Calculated properties

Si3Ge2Sn [P3m1], (11-20) surface, 4.0 Å film, hydrogen-capped; r²SCAN; E$_{vac}$ − E$_{VBM}$: 5.15 eV
InAlN2 [I-42d], (110) surface, 5.0 Å film; rev-vdW-DF2; E$_{vac}$ − E$_{VBM}$: 5.21 eV
MoSeTe [R3m], sheet, 1 layer; LDA (remark: doubtful); E$_{vac}$ − E$_{VBM}$: 5.57 eV
Ag2Se [Cmcm], (100) surface, 4.5 Å film; HSE06@PBE; E$_{vac}$ − E$_{VBM}$: 6.15 eV
Janus SSeSn, 2D sheet, 3 layers; rev-vdW-DF2 (remark: doubtful); E$_{vac}$ − E$_{VBM}$: 6.55 eV
HfTiS6, sheet; PBE (remark: doubtful); E$_{vac}$ − E$_{VBM}$: 5.57 eV
InO$_{3}$Sc [#12], (001)-oriented surface, 13.1 Å film; PBEsol; E$_{vac}$ − E$_{VBM}$: 6.50 eV
Ga$_{2}$SeTe [#164], 2D sheet, 2 layers; PBE+D4; E$_{vac}$ − E$_{VBM}$: 5.31 eV
tungsten disulphide, 2D sheet; optB88-vdW; E$_{vac}$ − E$_{VBM}$: 5.89 eV
zinc-blende InSb [F-43m], (110) surface, 4.7 Å film; PBE; E$_{vac}$ − E$_{VBM}$: 4.79 eV; vs expt.: ionisation energy = 4.84 eV (single crystal, (110) face, 1x1 surface)
CFO$_{3}$RbSr, (11$\bar{2}$0) thin film, about 8 Å thick, with Se for the outermost O; HSE06@PBE; E$_{vac}$ − E$_{VBM}$: 5.64 eV
bismuth trisulfide [#166], 2D sheet, 2 layers; PBE+D3(BJ); E$_{vac}$ − E$_{VBM}$: 6.03 eV
InGaP2 [P3m1], (11-20) surface, 4.0 Å film; PBE; E$_{vac}$ − E$_{VBM}$: 5.66 eV
In2AlAs2Sb [Imm2], (100) surface, 8.7 Å film; r²SCAN; E$_{vac}$ − E$_{VBM}$: 5.09 eV
ZrO2 [P42/nmc], (101) surface, 8.8 Å film; r²SCAN; E$_{vac}$ − E$_{VBM}$: 7.06 eV
zinc-blende GaSb [F-43m], (110) surface, 6.5 Å film; PBEsol+D3(BJ); E$_{vac}$ − E$_{VBM}$: 4.55 eV; vs expt.: ionisation energy = 4.76 eV (single crystal, (110) face, photoelectric threshold)